Calculated properties

optB88-vdW predicts that hafnium nitride chloride (space group R-3m, rhombohedral) (+0.5% isotropic strain within the (0001) plane) has an energy relative to the unstrained cell of 0.668 meV/atom and a mean in-plane stress, positive in tension of 1.250 GPa.
r²SCAN+D3(BJ) gives cubic antiperovskite Ba3NAs (uniaxially strained by +0.5% along [111]) an energy relative to the unstrained cell of 0.132 meV/atom and a uniaxial stress, positive in tension of 0.311 GPa.
EAM (force field) gives L12 Au3Ni (uniaxially strained by +1.5% along [110]) an energy relative to the unstrained cell of 1.141 meV/atom and a uniaxial stress, positive in tension of 1.512 GPa.
Stillinger-Weber (force field) predicts that wurtzite ZnS (space group P63mc) (-3% uniaxial strain along [11-20], other dimensions held) has an energy relative to the unstrained cell of 8.302 meV/atom and a uniaxial stress, positive in tension of -5.337 GPa.